Simulation summary

crystal  symmetry  case  theory  remark  surface formation energy [J/m^2]
(001)-oriented Ta2HfC3 surface  No. 139  6.7 Å thick  PBE  doubtful: it includes the strain energy of another functional's geometry  1.70
(11-20)-oriented ZnMgSe2 surface  No. 156  6.1 Å thick  PBEsol  -  0.43
(010)-oriented NiPtSi2 surface  No. 26  11.7 Å thick  MACE-MPA-0 (machine-learned potential)  -  1.78
(111)-oriented cubic titanium(II) hydride surface  -  23.0 Å thick  PBEsol  doubtful: it includes the strain energy of another functional's geometry  1.58
(111)-oriented vacancy-ordered double perovskite dicesium tin hexaiodide surface  -  6.7 Å thick  PBE  doubtful: it includes the strain energy of another functional's geometry  0.07
(0001)-oriented Mg2CaSb2 surface  No. 164  7.6 Å thick  PBE  -  0.51
(010)-oriented NiCoSi2 surface  No. 26  11.5 Å thick  PET-OMat-S (machine-learned potential)  -  2.89
(11-20)-oriented PbSbAsO6 surface  No. 149  5.1 Å thick  PBEsol  -  0.71
(110)-oriented zinc blende aluminum monophosphide surface  -  9.7 Å thick  PBE  -  0.90
Fe3NiSi2  Amm2  (010) surface, 7.8 Å film  r2SCAN  doubtful: it includes the strain energy of another functional's geometry  1.45
(10-10)-oriented wurtzite indium mononitride surface  No. 186  12.3 Å thick  PBEsol  -  1.36
(111)-oriented fluorite-type cobalt disilicide surface  -  18.6 Å thick  PET-OMat-S (machine-learned potential)  -  1.27
dicopper antimonide (Cu2Sb)  No. 129  (001) face, 6.2 Å thick  PET-OMat-S (machine-learned potential)  -  0.56
(11-20)-oriented CuScS2 surface  No. 156  5.6 Å thick  PBE  doubtful: it includes the strain energy of another functional's geometry  0.65
(100)-oriented TiHfSi2 surface  No. 31  3.7 Å thick  RPBE  doubtful: it includes the strain energy of another functional's geometry  1.83
(11-20)-oriented ZrHfCN surface  No. 160  9.7 Å thick  PBE  doubtful: it includes the strain energy of another functional's geometry  3.15
ScGaN2  R-3m  (10-10) surface, 3.6 Å film  PBEsol  -  1.81
(11-20)-oriented PtRh surface  No. 166  5.5 Å thick  PBE  -  2.15
(100)-oriented MnP-type nickel monosilicide surface  No. 62  10.3 Å thick  PBE  -  2.08
lithium hydride (LiH)  No. 225  (110) face, 18.3 Å thick  PBEsol  -  0.80
(010)-oriented FeCo surface  No. 38  8.0 Å thick  PBE  -  2.29
(010)-oriented monoclinic digallium trisulfide surface  -  12.6 Å thick  PET-OMAD-S (machine-learned potential)  -  0.48
(111)-oriented L12 lanthanum tristannide surface  No. 221  8.3 Å thick  PBE  -  0.51
(100)-oriented CuAl surface  No. 12  12.9 Å thick  EAM (force field)  -  1.21